Calculated properties

r²SCAN+rVV10 gives CrSbS3 (chromium antimony trisulfide) in No. 62 (at 300 K) a median mean free path of heat carriers of 18 nm, a median group velocity of heat-carrying phonons of 2.2 km s⁻¹ and a median relaxation time of heat-carrying phonons of 9.7 ps.